Calculated properties

Within r²SCAN+rVV10, C₁₀H₈Cu₂N₈ (space group P2₁/c) is found to have a calculated VBM–CBM gap of 0.86 eV.
Within r2SCAN, PdCd2In (space group P63/mmc) is found to have an interband ε2 at 3 eV of 9.8 and an interband ε2 at 5 eV of 4.7.
TiTaAlC (space group P-6m2) was studied in r2SCAN, where its average Bader volume per Ti atom equals 10.0 Å^3, its average Bader volume per Ta atom equals 14.8 Å^3, its average Bader volume per Al atom equals 19.4 Å^3 and its average Bader volume per C atom equals 11.8 Å^3.
BaAg₈S₅ (space group P2₁/m) was studied in r²SCAN shifted to the HSE06 gap, where its index of refraction at 589 nm for light polarized 14° from the c-axis equals 3.21, its 589 nm refractive index along an indicatrix axis inclined at 33° to a equals 3.28 and its real part of the refractive index for E ∥ b at 589 nm equals 3.33.
Within r2SCAN, MgNi3As2 (space group C2/m) is found to have a worst-axis ρ0λ of 21.8 ×10⁻¹⁶ Ω m².
Cs₂CoCl₄ (cesium tetrachlorocobaltate) (space group Pnma) was studied in r²SCAN+U+rVV10, where its electron mass parallel to the b-axis equals 18 m0 and its electron effective mass along a equals 20 m0.
Within r2SCAN, HfCu₄ZnAl₂ (space group R3̄m) is found to have an ωp of 5.29 eV, an RMS Fermi velocity of 6.23 ×10⁵ m/s, a product of electrical resistivity ρ and carrier mean free path λ of 11.9 ×10⁻¹⁶ Ω m², a min. plasma freq. of 4.93 eV, an ωp,max of 5.95 eV and a product of resistivity and electron mean free path along the most favourable axis of 9.21 ×10⁻¹⁶ Ω m².
NaReO₂F₂ (space group Cmcm) was studied in HSE06, where its maximum absolute local magnetic moment on Re (atomic-sphere integration) equals 0.60 μB.
Within r2SCAN, MgHf3Pt2 (space group Pmc21) is found to have an ωp of 2.28 eV, an RMS Fermi velocity of 2.62 ×10⁵ m/s, a product of electrical resistivity ρ and carrier mean free path λ of 29.0 ×10⁻¹⁶ Ω m², a min. plasma freq. of 1.71 eV, an ωp,max of 2.92 eV and a product of resistivity and electron mean free path along the most favourable axis of 20.6 ×10⁻¹⁶ Ω m².
Ca₂Pd₃Ga₄Si (space group P4̄m2) was studied in r2SCAN, where its atomic volume equals 18.6 Å³/atom.
Within r2SCAN, Ba₃Zn₂Al₄ (space group P6̄m2) is found to have a shortest Al–Al bond length of 2.61 Å, a shortest Zn–Al distance of 2.61 Å, a shortest Zn–Zn bond length of 2.61 Å and a shortest Ba–Zn distance of 3.63 Å.
CsAuAmSe₃ (space group Cmcm) was studied in r²SCAN+rVV10, where its mean Bader charge on cesium atoms equals 0.80 e, its mean Bader charge on gold atoms equals -0.12 e, its mean Bader charge on americium atoms equals 1.64 e and its mean Bader charge on selenium atoms equals -0.77 e.
RbMnAs (space group P4/nmm) was studied in r²SCAN+rVV10, where its E_hull equals 0.0 meV atom⁻¹, its energy of cohesion equals 3.11 eV atom⁻¹ and its crystal density equals 4.58 g/cc.
Within r2SCAN, Ca₃WN₃ (space group Cmcm) is found to have a magnetic moment of 0.07 μB/atom.
Tl₃VSe₄ (space group I4̄3m) was studied in r²SCAN+rVV10, where its EFG tensor eigenvalue Vzz for Tl equals -12.8 ×10²¹ V/m², its electric field gradient asymmetry η at the thallium nucleus equals 0.00, its EFG tensor eigenvalue Vzz for V equals 0.00 ×10²¹ V/m², its EFG tensor eigenvalue Vzz for Se equals -4.84 ×10²¹ V/m² and its electric field gradient asymmetry η at the selenium nucleus equals 0.00.
Within r2SCAN, BaPd4As2 (space group Cmmm) is found to have an enthalpy of formation of -0.67 eV atom⁻¹.